Simulation summary

With PBEsol+D3, we obtain for CsNa2As [#166] an energy of formation of -0.36 eV per atom.